compound  symmetry  case  functional  remark  result
β-Si3N4(10-10) with 4.5 NH2 and 4.5 NH per nm²  -  band of the bend of NH bonded to two Si (mixed with the antisymmetric Si-N stretch of NH bonded to two Si; 5 modes per cell) at the reacting site after the step N-H* + HfCl4 → N-HfCl3* + HCl, 1.3 nm² cell  rev-vdW-DF2  such values missed their lab check in r2SCAN+rVV10; the product may have lower forms  intensity-weighted band centre (harmonic) 1134 cm^-1
α-cristobalite SiO2(101) with 4.9 single silanols per nm²  -  band of the bend of OH bonded to Hf and Si (mixed with the Si-O stretch of OH bonded to Si; bend of OH bonded to Si; the higher in wavenumber of 2 such; 2 modes per cell) at the reacting site before the step Hf-O-H* + SiCl4 → Hf-O-SiCl3* + HCl (earlier: HfCl4 binds at O-H and loses Cl as HCl, then H2O replaces the grafted group's Cl with OH, releasing HCl (three times)), 1.6 nm² cell  PBEsol  such values missed their lab check in r2SCAN+rVV10  intensity-weighted band centre (harmonic) 972 cm^-1
4H-CSi  -  defect pair of Si-site vanadium and a native C interstitial, 4H polytype, charge +1, C3v symmetry, local vibrational mode: the only one, mainly a stretch of C-C  r2SCAN  the ground state's spin is unsure  harmonic vibrational frequency 1613 cm^-1; harmonic frequency with ¹³C substituted for ¹²C at the defect C atom 1576 cm^-1; harmonic wavenumber for ¹²C → ¹³C substitution at a site 1.32 Å from the C atom of the defect 1589 cm^-1
amorphous InGaZnO4 with 6.9 OH per nm²  -  band of the bend of OH bonded to two Zn (mixed with the bend of OH bonded to Ga and In; the lower in wavenumber of 2 such; one mode per cell) at the reacting site before the step O-SiH2(NEt2)* + H2O → O-SiH2(OH)* + HNEt2 (earlier: SiH2(NEt2)2 binds at O-H and loses NEt2 as HNEt2), 1.2 nm² cell  PBEsol  such values missed their lab check in r2SCAN+rVV10; one small patch, and a learned potential made the glass  harmonic frequency 732 cm^-1
clean Ir(111)  -  band of the Ir-C stretch of CH3 bonded to Ir (one mode per cell) at the reacting site before the step Me* → CH2* + H* (earlier: Me is adsorbed alone), 1.0 nm² surface cell  PBEsol  such values missed their lab check in r2SCAN+rVV10  harmonic frequency 510 cm^-1
zinc blende SZn  F-43m  vacancy–H defect pair (V_S–H_i), charge -1, C2v symmetry, local vibrational mode: the 3rd highest of 3, a bend or wag of H across its bonds to Zn and Zn  r2SCAN  the cell may be too small  harmonic vibrational frequency 602 cm^-1; vibrational wavenumber in the harmonic approximation using a cell with 64 sites and a single k point 594 cm^-1; harmonic frequency with the defect's H replaced by D 440 cm^-1
clean Mo(110)  -  band of the C-H stretch of CH bonded to two C and Mo (the lower in wavenumber of 2 such; one mode per cell) at the reacting site after the step aniline → NHPh* + H* (aniline dissociates at a bond to H), 1.1 nm² surface cell  rev-vdW-DF2  such values missed their lab check in r2SCAN+rVV10; the product may have lower forms  harmonic frequency 2951 cm^-1
HfO2(001) (monoclinic, hydroxylated, 7.6 bridging OH/nm²)  -  band of the bend of OH bonded to two Hf (mixed with the antisymmetric Hf-O stretch of OH bonded to two Hf; symmetric Hf-O stretch of OH bonded to two Hf; the 4th highest in wavenumber of 5 such; one mode per cell) at the reacting site before the step O-H* + HfCl4 → O-HfCl3* + HCl, 1.1 nm² surface cell  r2SCAN+rVV10  such values missed their lab check in r2SCAN+rVV10; less sure, as it couples to atoms that were held  harmonic frequency 489 cm^-1
otherwise H-covered Si(001)-2×1  -  band of the twist of GeH2 bonded to two Ge (one mode per cell) at the reacting site after the step Ge2H6(g) → Ge2H5* + H* (at the two atoms of one dimer (bare Si and bare Ge)), 2.4 nm² cell  r2SCAN+rVV10  the product may have lower forms  harmonic frequency 630 cm^-1; harmonic wavenumber after deuteration (H → D) 451 cm^-1
hexagonal La2O3  -  Ge–N defect pair (Ge_La–N_O), charge 0, at a 4-fold site of O, C1 but nearly Cs symmetry, local vibrational mode: the 2nd highest of 2 found about its light atoms, mostly of atoms other than the defect's N  HSE06 at r2SCAN's lattice  its lab check passed, but had no case like this; may lie within the host's longitudinal optical band  harmonic vibrational frequency 577 cm^-1
clean Ru(0001)  -  gain peak (mostly the antisymmetric N-C stretch of CH3 bonded to N) in the infrared difference spectrum (after less before, reacting groups only, field normal to the surface, 20 cm-1 line width) of the step Ti(NMe2)4 → Ti(NMe2)3* + NMe2*, 1.0 nm² surface cell  r2SCAN+rVV10  such values missed their lab check in r2SCAN+rVV10; the product may have lower forms  harmonic frequency 1171 cm^-1
hydroxyl-terminated α-Al2O3(0001) (15.3 μ-OH/nm²)  -  band of the antisymmetric Ru-C stretch of C bonded to O and Ru (mixed with the skeletal bend at Ru bonded to six C and O; rock of CH3 bonded to C; the lower in wavenumber of 2 such; one mode per cell) at the reacting site after the step Ru(dmbd)(CO)3 → Ru(dmbd)(CO)2* + CO (dmbd = 2,3-dimethylbutadiene), 1.4 nm² surface cell  PBEsol  such values missed their lab check in r2SCAN+rVV10; the product may have lower forms  harmonic frequency 453 cm^-1